{"compound": "ZrMoWO8", "space_group": "P3m1", "method": "HSE06+D3", "remark": "doubtful: the cell and its end members may not have kept one structure", "energy of mixing from ZrMo2O8 and ZrW2O8 in the P-3m1 structure [meV/atom]": -1.493}